Computed values

| crystal | symmetry | system | functional | surface energy σ [J m⁻²] |
|---|---|---|---|---|
| SnHgAg2Te4 | I-42m | (105) face | r2SCAN | 0.28 |